HfO2 in the monoclinic P21/c phase with cation-site fractions of 6.25% Gd and 6.25% Sc and a compensating O-site vacancy fraction of 3.12%, fully relaxed, single Hf28Gd2Sc2O62 SQS / r2SCAN+rVV10 / density 9.561 g/cm³ / effective polar phonon frequency 337 cm-1
monoclinic (P21/c) HfO2 with Be on 3.12% of the cation sites and compensating vacancies on 1.56% of the O sites, clamped to the polar phase's (001) plane at -2% biaxial strain, in its own lowest orientation, one quasi-random Hf31BeO63 cell / r2SCAN+rVV10 / density 10.202 g/cm³ / effective polar phonon frequency 363 cm-1
polar o-ZrO2 co-doped on the cation sublattice with In (12.5%) and Ta (12.5%), fully relaxed, single Zr24In4Ta4O64 SQS / r2SCAN+rVV10 / density 6.770 g/cm³ / effective polar phonon frequency 300 cm-1
wurtzite AlN with In on 16.7% of the cation sites, (0001) film at -2% biaxial strain, one quasi-random Al40In8N48 cell / r2SCAN+rVV10 / density 4.279 g/cm³ / effective polar phonon frequency (perpendicular to c) 661 cm-1 / effective polar phonon frequency (along c) 610 cm-1
wurtzite GaN with 8.33% Lu on the cation sublattice, (0001) film, 0% biaxial strain, one Ga44Lu4N48 SQS / r2SCAN+rVV10 / density 6.569 g/cm³ / effective polar phonon frequency (perpendicular to c) 544 cm-1 / effective polar phonon frequency (along c) 510 cm-1
tetragonal Hf0.5Zr0.5O2 in P42/nmc with Y at 3.12% and Sc at 3.12% of the cation sites and O vacancies at 1.56% of the O sites for charge neutrality, fully relaxed, single Hf15Zr15YScO63 SQS / r2SCAN+rVV10 / density 8.091 g/cm³ / effective polar phonon frequency 192 cm-1
amorphous form of W2N, spin-unpolarized / RPBE on rescaled r2SCAN cells (remark: not checked against measurements; a learned potential made the glass) / density 15.61 g/cm³
solid Hf(C5Me5)(iPr-famd)Cl2, molecular crystal, space group P212121, 4 formula units per primitive cell, hypothetical packing copied from the Zr analogue, an ordered model of a disordered crystal / rev-vdW-DF2 / density 1.714 g/cm³ / shortest lattice constant 9.289 Å / middle lattice constant 14.162 Å / longest lattice constant 15.078 Å
RhAl [Pm-3m], randomly distributed substitutional Cu on Al sites, Al-site fraction 24%, overall site fraction 11.8/100 / PBEsol / density 8.88 g/cm³ / volume change from the perfect crystal with as many sites (uncertain by 0.5 points or more) -1.2 %
wurtzite Al0.67Sc0.33N with C on 2.08% of the anion sites and O on 2.08% of the anion sites, stress-free, one quasi-random Al32Sc16CN46O cell / r2SCAN+rVV10 / density 3.388 g/cm³ / effective polar phonon frequency (perpendicular to c) 612 cm-1 / effective polar phonon frequency (along c) 482 cm-1
solid In(C10H18NO2)2Cl (C10H18NO2 has SMILES CCOCCCN=C(C)C=C(C)[O-]), molecular solid, space group: P21/c, formula units per primitive cell: 4, packing: hypothetical, from the Ga analog / rev-vdW-DF2 / density 1.470 g/cm³ / lattice constant along the unique axis 14.159 Å
polar orthorhombic Hf0.5Zr0.5O2 (space group 29) with a cation-site Ce fraction of 6.25%, (111) film, 0% biaxial strain, one Hf15Zr15Ce2O64 SQS / r2SCAN+rVV10 / density 8.161 g/cm³ / effective polar phonon frequency 300 cm-1
yttrium and fluorine co-doped monoclinic Hf0.5Zr0.5O2 (P21/c) with cation-site and anion-site dopant fractions of 6.25% and 3.12% respectively, fully relaxed, single Hf15Zr15Y2O62F2 SQS / r2SCAN+rVV10 / density 7.773 g/cm³ / effective polar phonon frequency 344 cm-1
wurtzite AlN with In on 33.3% of the cation sites, stress-free, one quasi-random Al32In16N48 cell / r2SCAN+rVV10 / density 4.907 g/cm³ / effective polar phonon frequency (perpendicular to c) 586 cm-1 / effective polar phonon frequency (along c) 548 cm-1
P42/nmc tetragonal HfO2, Sc on 12.5% of cation sites, compensating O vacancies on 3.12% of O sites, epitaxially strained to the (111) plane of the polar phase at 0% biaxial strain, in its own lowest-energy orientation, single Hf28Sc4O62 SQS / r2SCAN+rVV10 (remark: the tetragonal cell is distorted, and is tetragonal only on average) / density 9.711 g/cm³ / effective polar phonon frequency 243 cm-1
wz-GaN:Ca,Ti with 4.17% Ca and 4.17% Ti as percentages of all cation sites, fully relaxed, single Ga44Ca2Ti2N48 SQS / r2SCAN+rVV10 / density 5.858 g/cm³ / effective polar phonon frequency (perpendicular to c) 544 cm-1 / effective polar phonon frequency (along c) 518 cm-1
wurtzite GaN with Ca on 16.7% of the cation sites and Hf on 16.7% of the cation sites, (0001) film at -2% biaxial strain, one quasi-random Ga32Ca8Hf8N48 cell / r2SCAN+rVV10 / density 6.406 g/cm³ / effective polar phonon frequency (perpendicular to c) 508 cm-1 / effective polar phonon frequency (along c) 461 cm-1
wurtzite Al0.75Sc0.25N doped with O (6.25% of anion sites), charge-compensated by cation vacancies (2.08% of cation sites), (0001) film, +1% biaxial strain, one Al35Sc12N45O3 SQS / r2SCAN+rVV10 / density 3.296 g/cm³ / effective polar phonon frequency (perpendicular to c) 611 cm-1 / effective polar phonon frequency (along c) 502 cm-1
P42/nmc tetragonal Hf0.5Zr0.5O2, Mg on 3.12% of cation sites, compensating O vacancies on 1.56% of O sites, epitaxially strained to the (111) plane of the polar phase at 0% biaxial strain, in its own lowest-energy orientation, single Zr16Hf15MgO63 SQS / r2SCAN+rVV10 / density 8.079 g/cm³ / effective polar phonon frequency 184 cm-1
polar orthorhombic (Pca21) ZrO2 with Ce on 6.25% of the cation sites, (001) film at -3% biaxial strain, one quasi-random Zr30Ce2O64 cell / r2SCAN+rVV10 / density 6.345 g/cm³ / effective polar phonon frequency 320 cm-1
bulk solid W(C2HF6P)(CO)5 (C2HF6P structure in SMILES: FC(F)(F)PC(F)(F)F), 2 formula units per primitive cell of the P-1 molecular crystal / rev-vdW-DF2 / density 2.630 g/cm³ / lowest optical phonon wavenumber at Γ 18 cm-1
polar orthorhombic (Pca21) HfO2 with Y on 6.25% of the cation sites, Sc on 6.25% of the cation sites and compensating vacancies on 3.12% of the O sites, stress-free, one quasi-random Hf28Y2Sc2O62 cell / r2SCAN+rVV10 / density 9.698 g/cm³ / effective polar phonon frequency 303 cm-1
wurtzite Al0.67Sc0.33N with 4.17% La on the cation sublattice, fully relaxed, single Al30Sc16La2N48 SQS / r2SCAN+rVV10 / density 3.614 g/cm³ / effective polar phonon frequency (perpendicular to c) 574 cm-1 / effective polar phonon frequency (along c) 455 cm-1
Hf-substituted wurtzite GaN (cation-site fraction 6.25%) with compensating cation vacancies (cation-site fraction 2.08%), fully relaxed, single Ga44Hf3N48 SQS / r2SCAN+rVV10 / density 6.410 g/cm³ / effective polar phonon frequency (perpendicular to c) 540 cm-1 / effective polar phonon frequency (along c) 505 cm-1